Simulation summary

HSE gives C4CoCsO4 (I-4) a calculated E_g of 5.0 eV.
HSE predicts that Zr3AlTe (Cmcm) has a calculated E_g of 0.0 eV.
HSE predicts that Cu3O5Sr2 (Cmmm) ((010) biaxial strain, ε = +1%) has a calculated E_g of 0.0 eV.
M08-SO predicts that Na3AuTe2 (I4132) has a calculated E_g of 4.1 eV.
HLE17 gives BeRuSi (I4mm) a calculated E_g of 0.0 eV.
r2SCANh gives Ba2O6SbTl (Fm-3m) ((001) biaxial strain, ε = -4.5%) a calculated E_g of 1.5 eV.
HSE predicts that LaSeTeTl (P-6m2) (cell parameters taken from YTlSeTe) has a calculated E_g of 1.4 eV.
B3PW91 predicts that BaBi4CaSr2Zn2 (Cm) ((001) biaxial strain, ε = +3%) has a calculated E_g of 0.5 eV.
OFR2 predicts that CuIn4Y5 (P4/mmm) has a calculated E_g of 0.0 eV.
TM gives Ga3In3PSb5 (Pmm2) a calculated E_g of 0.0 eV.
HSEsol gives Hf2ReS3Se3 (Cm) a calculated E_g of 0.0 eV.
HISS gives Cu3Ti2W2 (P3m1) a calculated E_g of 0.0 eV.
r2SCAN+D3(BJ)+SOC gives C6H3F3 (C2/c) a calculated E_g of 4.7 eV.
r2SCANh predicts that As2TeSeBr2 (Pm) (Pm order with 46% unlike pairs) has a calculated E_g of 1.5 eV.
MVS gives RuPt (Pmma) a calculated E_g of 0.0 eV.
r2SCAN+rVV10 gives PtS6Ti2 (P-3m1) a calculated E_g of 0.3 eV.